compound & symmetry & system & theory & remark & result \\
\hline
monoclinic hafnium(IV) oxide & No. 14 & defect pair of the N interstitial and the N interstitial, lowest-energy configuration for each charge state & DFT (r2SCAN) & not checked against measurements & relaxation volume (charge +2, Fermi level at the valence band top) 15.8 Å³; relaxation volume (charge +2, Fermi level at the conduction band bottom) 17.6 Å³; slope of the formation energy with tensile biaxial strain in the (001) plane (charge +2, Fermi level at the valence band top) -154 meV/%; slope of the formation energy with tensile strain under uniaxial stress along [100] (charge +2, Fermi level at the valence band top) -46 meV/% \\
Ag5Pb2O6 & P-31m & r2SCAN structure & HSE06 + Boltzmann transport with a constant relaxation time & the same calculation in r2SCAN missed its lab check on Hall coefficients for a constant mean free path & ordinary weak-field Hall coefficient at 295 K (negative if electron-like) (field along a) -7.39 ×10⁻¹⁰ m³/C; ordinary weak-field Hall coefficient at 295 K (negative if electron-like) (field along c) -12.7 ×10⁻¹⁰ m³/C; ordinary weak-field Hall coefficient at 295 K (negative if electron-like) (averaged over directions) -9.14 ×10⁻¹⁰ m³/C \\
gas-phase ion-pair formation e⁻ + IrCp(C2Me2)(CO) → Ir(C2Me2)(CO)⁺ + Cp⁻ + e⁻ & - & C2Me2: 2-butyne & ωB97M-V//ωB97X-D3(BJ) & not checked against measurements & thermochemical threshold energy at 0 K 9.06 eV \\
amorphous Al$_{2}$O$_{3}$ with 7.2 OH groups/nm² & - & Cl atom (bonded to Hf, and to Al of the surface) of intact adsorbed HfCl4, coverage 0.90 × 10¹⁴ cm⁻² & r2SCAN on r2SCAN+rVV10 geometries & one small patch, and a learned potential made the glass; the surface is metastable, as it has a lower form; a bond of the surface opens & Bader charge of Cl (ground state) -0.74 e; Bader charge of Cl (with the core hole, counting its charge) 0.01 e; adsorbate's gain of Bader electrons with the core hole (which overstates the charge transfer) 0.15 \\
pristine CoSi$_{2}$(111) terminated by a complete Si–Co–Si triple layer & - & intact adsorbed BuSH, coverage 0.91 × 10¹⁴ cm⁻² & r2SCAN on r2SCAN+rVV10 geometries & - & work function with the adsorbate 4.37 eV \\
Si(111) with an on-top H monolayer (one per top Si) in which Br replaces H at an areal density of 7.8 nm⁻² & - & recoil ejection of Br from the surface, PKA: outermost Br with 1 Br–Si bond to the surface, direction: outward normal, cell: 1.15 nm², temperature: 0 K & RPBE on r2SCAN geometries & the same calculation in r2SCAN missed its lab check on differences between elements' cohesive energies & frozen-atom removal energy (to take neutral Br far away with every atom frozen) 2.92 eV \\
Ca-Hf co-doped wurtzite AlN with 8.33% Ca and 8.33% Hf on the cation sites & - & σ = 0, Al$_{40}$Ca$_{4}$Hf$_{4}$N$_{48}$ SQS (one configuration), homogeneous P reversal, wurtzite → h-BN-like → inverted wurtzite & DFT (PBEsol) & not checked against measurements & switching barrier 151.7 meV per formula unit; energy of the reversed state relative to the start, with the dopants left in place 14.8 meV per formula unit; spontaneous polarization (half the charge switched along c) 121.3 μC/cm² \\
elementary step CH$_{2}$CC* + * → CHCC* + H* on Co(0001) & - & - & RPBE//rev-vdW-DF2 & - & activation barrier from the adsorbed reactant 1.00 eV \\